DFT results

crystal  method  remark  result
single-layer PdS2 supported on RuAl(110)  r²SCAN+rVV10 with HSE06 band edges  the sheet didn't stay whole; this method failed a lab check: a barrier's change between two contacts, against spectra  n-type barrier height 0.81 eV; p-type barrier height 1.427 eV
orthorhombic TiSi(001)/trigonal Li2ZrF6(10-11) interface  r²SCAN+rVV10 with HSE06 band edges  this method failed a lab check: a barrier's change between two metals on one substrate  n-type barrier height 0.80 eV; p-type barrier height 8.18 eV
monoclinic In2Ge2O7(110)/trigonal Te(10-10) interface  r²SCAN+rVV10 with HSE06 band edges  -  valence band discontinuity ΔEv (positive if higher in In2Ge2O7) -3.70 eV; conduction band discontinuity ΔEc (positive if higher in In2Ge2O7) -0.24 eV
P4/nmm HfSiS(001) on Fm-3m PbS(110)  r²SCAN+rVV10  -  shortest nearest-neighbour distance across the interface 3.18 Å; dipole-induced potential shift at the interface 0.26 eV